crystal & space group & system & method & remark & ratio of the ideal strength to the shear modulus \\
\hline
CoSi (cobalt monosilicide) & P2₁3 & B20 structure, in shear on (001) along [110], other stresses relaxed & DFT-r2SCAN & this method missed its lab check & 0.173 \\